Calculated properties

According to DFT-PBEsol, W diffusion along the coincidence interface of Ru(0001) with Ti(0001) (16:13 coincidence cell, rotation angle 13.9°, Ti strained by 2.2% and 2.2%) (remark: the same calculation in r2SCAN missed its lab check; an idealized interface; metastable, as the host can rebuild around the defect) has a segregation energy referenced to the solute's lowest-energy site in bulk Ru (negative values favor segregation) of -0.13 eV.
At the DFT-PBEsol level, diffusion of S along the (11-22)[1-100] symmetric tilt GB in hcp Ru (remark: the same calculation in r2SCAN missed its lab check) shows a segregation energy referenced to the solute's lowest-energy site in bulk Ru (negative values favor segregation) of -0.87 eV.